Calculated properties

BaLaPd4Sn2 (space group P-6m2)
functional: DFT (r2SCAN)
formation energy: -0.8 eV/atom

NbPt12Ti3 (space group P4/mmm, #123)
functional: DFT (r2SCAN)
formation energy: -0.8 eV/atom